Simulation summary

Crystal; Symmetry; Functional; Result
Rb2MnSe3; Cmcm; r²SCAN+rVV10; "field gradient Vzz (Rb) 3.86 ×10²¹ V/m²; field gradient's asymmetry (Rb) 0.45; quadrupole coupling size (Rb) 12.5 MHz; highest NQR line (Rb) 6.44 MHz; field gradient Vzz (Mn) -1.60 ×10²¹ V/m²; field gradient's asymmetry (Mn) 0.17"
lithium vanadium arsenide Li₇VAs₄; C2/c, #15; r²SCAN; "field gradient Vzz (V) 0.35 ×10²¹ V/m²; field gradient's asymmetry (V) 0.42; quadrupole coupling size (V) 0.439 MHz; highest NQR line (V) 0.092 MHz"